DFT results

r2SCAN run on rhombohedral Mn8Si (No. 148) finished: magnetic moment = 0.39 Bohr magnetons per atom